DFT results

| Crystal | Symmetry | System | Theory | Remark | Specific surface energy [J m⁻²] |
|---|---|---|---|---|---|
| MgSO4 | Cmcm | (011)-oriented surface | r2SCAN+rVV10 | - | 0.77 |
| DyFeO3 | Pnma | (100) surface | r2SCAN+U | - | 1.40 |
| Cu3As | Pm-3m | (211) surface | r2SCAN | - | 0.90 |
| InZnFe6N2 | R-3m | (10-11)-oriented surface | r2SCAN | - | 1.41 |
| Y2CuGe4O12 | P-1 | (110) surface | r2SCAN | - | 0.80 |
| Au3Nb | I4/mmm | (112)-oriented surface | r2SCAN+rVV10 | - | 1.58 |
| SrTe2 | I4/mcm | (101)-oriented surface | r2SCAN | - | 0.43 |
| La2LiSbO6 | P21/c | (10-2)-oriented surface | r2SCAN | - | 1.05 |
| Y3Te2 | Pnma | (100) surface | r2SCAN | - | 0.74 |
| Ga4Co | R-3m | (10-10)-oriented surface, no spin | r2SCAN | perhaps lowered by a distortion | 0.99 |
| InCd2AgS4 | I-42m | (101)-oriented surface | r2SCAN+rVV10 | - | 0.61 |
| Zr3TiO8 | I-42m | (112) surface | r2SCAN+rVV10 | - | 1.60 |
| InKSe2 | I-42d | (110)-oriented surface | r2SCAN+rVV10 | - | 0.45 |
| TiCuGa2 | P4/mmm | (111) surface | r2SCAN | - | 1.67 |
| IrMg3La | P21/m | (001)-oriented surface | r2SCAN | - | 0.67 |
| SbS2 | C2/m | (311)-oriented surface | r2SCAN+rVV10 | - | 0.36 |
| V3Nb2Si4 | P21/c | (20-1)-oriented surface | r2SCAN | - | 2.31 |
| SnMgGd | I4/mmm | (112)-oriented surface | r2SCAN | - | 0.87 |
| Ir3B2 | Fdd2 | (531) surface | r2SCAN | - | 2.30 |
| Co2Fe2ErB | Cmm2 | (021)-oriented surface | r2SCAN | - | 2.24 |
| AgGe2Te3 | Immm | (105)-oriented surface | r2SCAN+rVV10 | - | 0.44 |
| HfAgRbSe3 | Cmcm | (130)-oriented surface | r2SCAN | - | 0.26 |
| ordered ScMg0.5Zn1.5 | P4/mmm | (112)-oriented surface | r2SCAN | - | 1.34 |
| SbSeS5 | P1 | (110)-oriented surface | r2SCAN+rVV10 | perhaps lowered by a distortion | 0.17 |
| Fe12As5 | R32 | (12-32) surface | r2SCAN+rVV10 | - | 1.44 |
| AlLa3O6 | R-3 | (21-34)-oriented surface | r2SCAN | - | 0.84 |
| angelellite (Fe4O11As2) | - | (10-2)-oriented surface | r2SCAN+U | - | 0.70 |
| La3ZnGa2 | P-3m1 | (0001) surface | r2SCAN | - | 0.91 |
| Ta3InO9 | P21/m | (001)-oriented surface | r2SCAN | - | 1.12 |
| TiNb5 | Cmmm | (110) surface | r2SCAN | - | 2.24 |
| Rb2S2 | P-62m | (11-20)-oriented surface | r2SCAN+rVV10 | may be polar | 0.40 |
| Ru3Ni | P63/mmc | (0001)-oriented surface, no spin | r2SCAN | - | 2.53 |